First-principles data

* Ir3SbS7 (space group R3): r²SCAN+rVV10 net magnetic moment 0.00 μB/atom
* ScMn6GaGe5 (space group P-6m2): r2SCAN net magnetic moment 0.00 μB/atom
* LiCuGa2Se4 (space group I-4): r²SCANh net magnetic moment 0.00 μB/atom
* RbCrCl3 (space group Cmcm): r²SCAN+U+rVV10 net magnetic moment 0.00 μB/atom